With r²SCAN+rVV10, we obtain for KAg2CuCl6 [P1] a shortest Cu–Cl bond length of 2.23 angstrom, a shortest Ag–Cl bond length of 2.45 angstrom and a shortest K–Cl bond length of 3.03 angstrom.
With r2SCAN, we obtain for LiScSeS [#160] a shortest Sc–S bond length of 2.60 angstrom, a shortest Li–S bond length of 2.68 angstrom and a shortest Sc–Se bond length of 2.69 angstrom.
Calculations on Ag2SiF6 [C2/m] with r2SCAN yield a shortest Si–F bond length of 1.70 angstrom and a shortest Ag–F bond length of 2.41 angstrom.
With r2SCAN, we obtain for GdHgSbO [#129] a shortest Gd–O bond length of 2.34 angstrom and a shortest Hg–Sb bond length of 2.94 angstrom.
With r²SCAN+rVV10, we obtain for AcSbS [P4/nmm] a shortest Ac–S bond length of 3.02 angstrom and a closest Sb–Sb contact distance of 3.02 angstrom.
Calculations on V12MoAl3 [#47] with r2SCAN yield a closest V–V contact distance of 2.26 angstrom, a shortest V–Al bond length of 2.66 angstrom and a shortest V–Mo bond length of 2.67 angstrom.
Calculations on Rh6Zn5Ga [#65] with r2SCAN yield a shortest Rh–Ga bond length of 2.57 angstrom and a shortest Rh–Zn bond length of 2.57 angstrom.
With r2SCAN, we obtain for Pd3PtZn4 [#47] a shortest Pd–Zn bond length of 2.61 angstrom and a shortest Pt–Zn bond length of 2.63 angstrom.